First-principles data

We ran optB88-vdW//r2SCAN+rVV10 on 1,2,4-triazole adsorbed on amorphous HfO₂ surface with an OH density of 6.7 nm⁻² (1.19 nm² cell) (remark: not checked against measurements; one patch of a glass that a learned potential made) and found that its adsorption energy for molecular (undissociated) adsorption, negative if favourable is -1.49 eV.